DFT results

compound; space group; case; functional; remark; result; measured
rhombohedral bismuth chromium oxide BiCrO₃; No. 161; -; r2SCAN+rVV10; -; magnetization M 0.00 μB/atom; BiCrO3 (C2/c): saturation moment per atom = 0.01 μB (in a saturating field, approximate weak net moment of antiferromagnet, below 120 K)
(112̄6)-oriented rhombohedral lanthanum molybdenum nitride LaMoN₃ surface; No. 161; -; DFT-r2SCAN; may be polar; surface energy per unit area 1.41 J/m2; -
triclinic Hg₃As₄O₁₂Br₂; No. 2; -; r2SCAN+rVV10; -; "shear elastic modulus 25 GPa; Young's modulus E 62 GPa"; -
triclinic cesium bismuth molybdenum selenide CsBiMoSe₅; No. 1; -; DFT-r2SCAN; -; cell volume per atom 35.5 Å3/atom; -
Mn2ZnGa; I4/mmm; (112) surface; DFT-r2SCAN; -; surface energy per unit area 1.28 J/m2; -
La3MnBi5; P63/mcm; -; r2SCAN+DMFT at 600 K with a fixed double counting; -; "smaller of the magnetic-ion shares of the valence and conduction band edge states in DMFT, taken as 0 when no gap exists or a wide band sets it 0.00 %; mean persistent Mn moment (DMFT) 3.72 μ_B"; -
orthorhombic titanium ruthenium gallium germanide Ti₃RuGa₂Ge₃; No. 38; -; DFT-r2SCAN; -; magnetization M 0.12 μB/atom; -
monoclinic V₃O₄F; No. 9; -; r2SCAN+U; -; formation energy -2.61 eV per atom; -
orthorhombic strontium nickel oxide Sr₆Ni₃O₁₁; No. 71; -; DFT-r2SCAN; the magnetic order is undecided; "largest atomic magnetic moment 0.77 μ_B; magnetization 0.10 T; abs(P(E_F)) 69 %; lowest energy among non-FM spin configurations, referenced to FM 0.0 meV per magnetic atom"; -
tetragonal zinc manganese selenide ZnMnSe₂; No. 122; -; DFT-r2SCAN; -; "shear elastic modulus 21 GPa; Young's modulus E 56 GPa"; -
monoclinic Ru-Cu compound RuCu; No. 12; -; DFT-r2SCAN; -; cell volume per atom 12.6 Å3/atom; -
monoclinic strontium zinc iron nitride Sr₄ZnFeN₄; No. 12; -; DFT-r2SCAN; -; calculated E_g^dir 0.37 eV; -